compound & space group & system & method & work function [eV] \\
\hline
Pd₃HgPbSe₂ & R3̄m & (0001)-oriented surface & r2SCAN & 4.3 \\
LaIrSi₃ & I4mm & (100)-oriented surface & r2SCAN & 4.0 \\